[rev-vdW-DF2] SnGeTe₂ in No. 8, (010)-oriented surface, 8.6 Å film (remark: doubtful: it includes the strain energy of another functional's geometry): specific surface energy = 0.3 J m-2